When Al₃AsSb₂ (Pm) is calculated with hybrid DFT (HSE06), the theoretical widest gap near the Fermi level is 1.311 eV and the theoretical gap between filled and empty levels is 1.311 eV.

When a Bi-for-Te substitution (next to 3 Ge and 3 Sb) in GeSb₂Se₂Te₂ (Cm) (1 out of 12) is calculated with hybrid DFT (HSE06), the theoretical widest gap near the Fermi level is 0.207 eV and the theoretical gap between filled and empty levels is 0.000 eV.